Computed values

crystal & symmetry & system & method & remark & result \\
\hline
monoclinic Ge$_2$Si$_9$C & Cm & neutral Si vacancy (site 2 of 5), simulation box of 48 atoms & GFN1-xTB (tight binding) & - & theoretical HOMO-LUMO gap 0.000 eV \\
cubic rubidium bismuth sulfide (Rb$_3$BiS$_4$) & I$\bar{4}$3m & - & DFT-PBEsol & - & electron effective mass m* 0.84 m_0 \\
TiTaN & P4/nmm & - & DFT (r2SCAN) & - & cell length a 2.956 Å; c lattice constant 8.727 Å; theoretical density 10.58 g/cm3; average nearest-neighbor distance 2.104 Å; average nearest-neighbor distance for tantalum atoms 2.127 Å \\
hexagonal yttrium palladium antimonide (YPd$_2$Sb) & P6$_3$/mmc & (11$\bar{2}$0) face, 11.3 Å thin film & DFT (r2SCAN) & - & electronic DOS in a window of about ±0.2 eV centered on the Fermi energy 0.546 states/eV per atom \\
tetragonal silver tin selenide (Ag$_4$SnSe$_5$) & I4/m & (0 0 1) face, 8.2 Å thin film & DFT (r2SCAN) & - & electronic DOS in a window of about ±0.2 eV centered on the Fermi energy 0.548 states/eV per atom \\
orthorhombic In$_3$GaP$_3$As & Amm2 & Zn atom occupying a Ga lattice site, 1/4 substitution & PET-OMat-S+D3(BJ) (machine-learned potential) & - & substitution energy 0.59 eV \\
tetragonal Nb$_8$CN$_4$ & P4/mmm & P atom occupying a N lattice site, 25% P-doped & DFT (LDA) & - & electronic DOS in a window of about ±0.4 eV centered on the Fermi energy 0.665 states/eV per atom \\
monoclinic ordered MoP$_{1.5}$As$_{0.5}$(0 1 0) slab & Cm & 6.3 Å thin film & DFT (LDA) & doubtful: it includes the strain energy of another functional's geometry & surface energy per unit area 2.56 J/m² \\